Computed values

monolayer of SnS-type PbSnS2 whose upper sublayer holds Sn and S and whose lower sublayer holds Pb and S, uniform P reversal with clamped lattice, s the all-atom path length / r2SCAN+rVV10 (remark: not checked against measurements) / total energy at path coordinate s = 0.1 Å referenced to the starting point: 7.4 meV per 4-atom cell / total energy at path coordinate s = 0.21 Å referenced to the starting point: 18.4 meV per 4-atom cell / total energy at path coordinate s = 0.28 Å referenced to the starting point: 22.6 meV per 4-atom cell / total energy at path coordinate s = 0.38 Å referenced to the starting point: 23.6 meV per 4-atom cell / total energy at path coordinate s = 0.44 Å referenced to the starting point: 22.9 meV per 4-atom cell / total energy at path coordinate s = 0.52 Å referenced to the starting point: 18.8 meV per 4-atom cell
neutral hydrolysis of the Ti–N bond of TiF3-NH2 (a model cluster for the oxidized titanium nitride surface) in water, hydrolysis in pure H₂O, 3 explicit waters in addition to the reactants / ωB97M-V/SMD//B3LYP-D4 (remark: this method missed its lab check; includes the metal's uptake of water; the metal may hold too few waters) / Gibbs free energy of the reactant complex relative to the separated reactants at 25 °C: -106.2 kJ/mol / activation free energy ΔG‡ for breaking the Ti-N bond at 25 °C (referenced to infinitely separated reactants): -55.9 kJ/mol / product-complex free energy at 25 °C, referenced to the free reactants: -105.3 kJ/mol
amorphous GaZnO_x (Ga/Zn = 5/1), H atom (neighbours Ga at 1.74 Å (which has 4 O), Ga at 1.78 Å (4 O); nearest O at 2.43 and 2.44 Å) at an O vacancy holding one H (charge +1; as H on metal; the missing O was bonded to 3 Ga; nearest metals Ga at 1.8 Å, Ga at 1.8 Å, Ga at 2.0 Å, Zn at 2.9 Å and Ga at 3.0 Å) / LAK on r2SCAN geometries (remark: such values missed their lab check, which had only other elements; a learned potential made the glass) / ²H quadrupole coupling C_Q (eQV_zz/h): 0.070 MHz / quadrupole asymmetry parameter η: 0.04
adsorbate-free Rh(111), C atom (in C8H13Pt; bonded to 3 H and C) of the adsorbed product of the step Pt(MeCp)Me3 → Pt(MeCp)Me2* + Me*, surface coverage 1.01 nm⁻² / r2SCAN ΔSCF on r2SCAN+rVV10 geometries (remark: not checked against measurements; the product may have lower forms) / core-level C 1s binding-energy shift (relative to C bonded to 3 H and C in gaseous Pt(MeCp)Me3, after adding the adsorbate-free surface's work function): -1.13 eV / initial-state part of the C 1s shift (relative to C bonded to 3 H and C in gaseous Pt(MeCp)Me3, after adding the adsorbate-free surface's work function): 1.03 eV / final-state (screening) part of the C 1s shift (relative to C bonded to 3 H and C in gaseous Pt(MeCp)Me3, after adding the adsorbate-free surface's work function): -2.16 eV
monoclinic ZrO2, Ta–O defect pair (Ta_{Zr}–O_{i}), charge 0, spin 1/2, about C1 symmetry, nucleus: Ta with 7 O at 1.94 to 2.31 Å, part of the defect, 3.73 Å from the atom with the most spin / DD-PBE0 on HSE06 geometries (remark: transition-metal guests' couplings missed their lab check; this charge is never the stable one; the PAW potential made test molecules' isotropic parts too large; the isotropic part lacks core polarization) / Fermi contact term of the ¹⁸¹Ta hyperfine coupling: -0.60 MHz
gas-phase dissociative ionization e⁻ + Si(NH2)(NMe2)2 → Si(NMe2)2 + NH2⁺ + 2 e⁻ / CCSD(T)//ωB97X-D3(BJ) (remark: not checked against measurements) / thermochemical threshold Eth(0 K): 13.57 eV
α-cristobalite SiO2(101) slab with single (Q3) silanols at a coverage of 4.9 nm⁻², Sb atom (in C3H9ClSbSeSi; bonded to Cl and Se, and to O of the surface) of the adsorbed product of the step O-SbCl2* + Se(SiMe3)2 → O-SbCl(Se(SiMe3))* + SiMe3Cl (earlier: SbCl3 binds at O-H and loses Cl as HCl), surface coverage 0.61 nm⁻² / r2SCAN on r2SCAN+rVV10 geometries (remark: the product may have lower forms; less sure, as electrons probably drifted into a level that the hole pulls down) / Q_Bader of Sb (final state, incl. core-hole charge): 1.75 e / increase in the adsorbate's Bader electron population with the core hole (an overestimate of the charge transfer): 0.23
zinc-blende GaP (space group F-43m), N–H defect pair (N_{P}–H_{i}), charge 0, C3v symmetry, local vibrational mode: the 3rd highest of 4, 2-fold degenerate / r²SCAN / proportion of the vibrational mode's kinetic energy localised on the nitrogen of the defect: 0.86 / proportion of the vibrational mode's kinetic energy localised on the hydrogen of the defect: 0.04 / kinetic energy fraction of the mode localised on the largest contributor of the 3 Ga neighbours at 2.04 Å from the defect N: 0.02 / kinetic energy fraction of the mode localized on the 2nd largest contributor of the 3 Ga neighbors at 2.04 Å from the defect N: 0.02 / kinetic energy fraction of the mode localised on the 3rd largest contributor of the 3 Ga neighbours at 2.04 Å from the defect N: 0.02